{"compound": "Mg3Ni8Sn", "space_group": "Cm", "system": "neutral Ni vacancy (site 3 of 4), 36-atom cell, from the pure elements", "method": "HSE", "remark": "doubtful: it includes the strain energy of another functional's geometry", "formation energy E_f [eV]": 0.90}
{"compound": "Ag12In6Sn", "space_group": "R-3", "system": "neutral In vacancy, 38-atom cell, from the pure elements", "method": "MACE-MPA-0 (machine-learned potential)", "formation energy E_f [eV]": 0.16}
{"compound": "GeS", "space_group": "Amm2, #38", "system": "neutral Vac_Ge (4-fold site), 24-atom host supercell, Ge-rich regime", "method": "r²SCAN", "remark": "doubtful: it includes the strain energy of another functional's geometry", "formation energy E_f [eV]": 1.01}
{"compound": "Cd3Ga2HfO8", "space_group": "Cm, #8", "system": "neutral Vac_O (site 2 of 8), 28-atom simulation cell, with respect to the elemental phases", "method": "TM", "remark": "doubtful: it includes the strain energy of another functional's geometry", "formation energy E_f [eV]": 4.85}
{"compound": "CsAuCdSe2", "space_group": "C2/m", "system": "neutral Se vacancy, 30-atom cell, from the pure elements", "method": "mBEEF", "remark": "doubtful: it includes the strain energy of another functional's geometry", "formation energy E_f [eV]": 1.75}
{"compound": "Ba4GeBr4", "space_group": "C2/m, #12", "system": "neutral Vac_Ba (next to 5 Br and 1 Ge), 27-atom simulation cell, with respect to the elemental phases", "method": "PET-OMat-S (machine-learned potential)", "formation energy E_f [eV]": 2.23}
{"compound": "AuCuSi2", "space_group": "P2/m, #10", "system": "neutral Si_Au, 32-atom simulation cell, with respect to the elemental phases", "method": "GGA-PBEsol", "formation energy E_f [eV]": 1.47}
{"compound": "In4Ga4As3Sb5", "space_group": "Pmm2", "system": "neutral As interstitial, 32-atom cell, from the pure elements", "method": "HSE", "remark": "doubtful: it includes the strain energy of another functional's geometry", "formation energy E_f [eV]": 2.43}
{"compound": "Ti6CoSb2", "space_group": "P-62m, #189", "system": "neutral Vac_Sb, 27-atom simulation cell, with respect to the elemental phases", "method": "PET-MAD-S 1.6 (machine-learned potential)", "formation energy E_f [eV]": 3.60}
{"compound": "Zn7S6Se", "space_group": "R3m", "system": "neutral S vacancy (site 2 of 6), 42-atom cell, from the pure elements", "method": "GGA-PBEsol", "formation energy E_f [eV]": 3.75}
{"compound": "PbC2N2S2", "space_group": "C2/c", "system": "neutral N vacancy, 28-atom cell, from the pure elements", "method": "AM05", "remark": "doubtful: it includes the strain energy of another functional's geometry", "formation energy E_f [eV]": 2.71}
{"compound": "CaAg2Zn2", "space_group": "I4/mmm, #139", "system": "neutral Vac_Ca, 25-atom simulation cell, with respect to the elemental phases", "method": "GGA-PBEsol", "formation energy E_f [eV]": 2.88}
{"compound": "SrPdAg4", "space_group": "P-6m2, #187", "system": "neutral O_i, 36-atom simulation cell, with respect to the elemental phases", "method": "HSE", "remark": "doubtful: it includes the strain energy of another functional's geometry", "formation energy E_f [eV]": -1.78}
{"compound": "Ta2WN3", "space_group": "P-6m2, #187", "system": "neutral Vac_N (next to 6 Ta), 24-atom simulation cell, with respect to the elemental phases", "method": "r2SCAN+SOC", "remark": "doubtful: it includes the strain energy of another functional's geometry", "formation energy E_f [eV]": 4.07}
{"compound": "Ba4Mg2RhCu", "space_group": "P-6m2, #187", "system": "neutral Vac_Mg (next to 3 Rh), 32-atom simulation cell, with respect to the elemental phases", "method": "PET-OMat-S (machine-learned potential)", "formation energy E_f [eV]": 0.96}
{"compound": "Ba3Al2Sn3", "space_group": "P21/m, #11", "system": "neutral Sn_Al, 32-atom simulation cell, with respect to the elemental phases", "method": "GGA-PBEsol", "formation energy E_f [eV]": -0.14}
{"compound": "In4Ga3P3As4", "space_group": "Cm, #8", "system": "neutral Ga_As (site 1 of 4), 42-atom simulation cell, with respect to the elemental phases", "method": "vdW-DF-C09", "remark": "doubtful: it includes the strain energy of another functional's geometry", "formation energy E_f [eV]": 1.80}
{"compound": "Cd2Zn4S5Se", "space_group": "Cm, #8", "system": "neutral Li_i, 36-atom simulation cell, with respect to the elemental phases", "method": "r²SCAN", "formation energy E_f [eV]": 0.06}
{"compound": "Y8Sb3PTe4", "space_group": "R-3m, #166", "system": "neutral Vac_Y (next to 3 Sb and 3 Te), 32-atom simulation cell, with respect to the elemental phases", "method": "r2SCAN+SOC", "remark": "doubtful: it includes the strain energy of another functional's geometry", "formation energy E_f [eV]": 1.85}
{"compound": "Ca2RhIn3", "space_group": "P63/mmc, #194", "system": "neutral Vac_Rh, 36-atom simulation cell, with respect to the elemental phases", "method": "GGA-PBEsol", "formation energy E_f [eV]": 1.90}
{"compound": "MgZn5Se2Te4", "space_group": "P3m1", "system": "neutral Zn vacancy (site 2 of 5), 36-atom cell, from the pure elements", "method": "GGA-PBEsol", "formation energy E_f [eV]": 2.03}
{"compound": "Ti3Ir2CuGaAl2", "space_group": "Amm2", "system": "neutral Ti-on-Ir antisite, 27-atom cell, from the pure elements", "method": "r²SCAN", "formation energy E_f [eV]": 2.78}
{"compound": "La2Ir4Sn3Ge", "space_group": "P-4m2, #115", "system": "neutral Ir_i, 30-atom simulation cell, with respect to the elemental phases", "method": "HSE", "remark": "doubtful: it includes the strain energy of another functional's geometry", "formation energy E_f [eV]": 0.90}
{"compound": "Ta2W2S3Se5", "space_group": "P3m1, #156", "system": "neutral Vac_W (site 2 of 2), 48-atom simulation cell, with respect to the elemental phases", "method": "rVV10", "formation energy E_f [eV]": 4.42}
{"compound": "Ra2ZnTeO6", "space_group": "Fm-3m", "system": "neutral Ra vacancy, 30-atom cell, from the pure elements", "method": "r²SCAN", "formation energy E_f [eV]": 9.94}
{"compound": "K2Cd2STe2", "space_group": "C2/m, #12", "system": "neutral Te_i, 28-atom simulation cell, with respect to the elemental phases", "method": "HSE", "formation energy E_f [eV]": 0.95}
{"compound": "La2SeSTe4", "system": "neutral Vac_Se in a sheet, 32-atom simulation cell, with respect to the elemental phases", "method": "GGA-PBEsol", "remark": "doubtful", "formation energy E_f [eV]": 3.74}
{"compound": "NaGeP", "space_group": "R3m, #160", "system": "neutral Na_i, 48-atom simulation cell, with respect to the elemental phases", "method": "HSE", "remark": "doubtful: it includes the strain energy of another functional's geometry", "formation energy E_f [eV]": 1.63}
{"compound": "UAsTe", "space_group": "P4/nmm, #129", "system": "neutral Vac_U, 24-atom simulation cell, with respect to the elemental phases", "method": "AM05", "remark": "doubtful: it includes the strain energy of another functional's geometry", "formation energy E_f [eV]": 1.25}
{"compound": "La2Pt3AgSn4", "space_group": "P-4m2, #115", "system": "neutral Vac_Sn (site 1 of 3), 30-atom simulation cell, with respect to the elemental phases", "method": "GGA-PBEsol", "formation energy E_f [eV]": 2.37}
{"compound": "ZrSn2Se6", "system": "neutral Zr_Sn in a sheet, 36-atom simulation cell, with respect to the elemental phases", "method": "PET-OMat-S (machine-learned potential)", "formation energy E_f [eV]": -3.10}
{"compound": "TiRu3Al2", "space_group": "P4/mmm", "system": "neutral Ru vacancy (next to 8 Al), 24-atom cell, from the pure elements", "method": "HSE", "remark": "doubtful: it includes the strain energy of another functional's geometry", "formation energy E_f [eV]": 1.71}